compound, space group, theory, calculated smallest direct gap [eV], calculated E_gap with SO coupling [eV]
Y2AlVO6, "P21/c, #14", HSE, 2.97, 2.87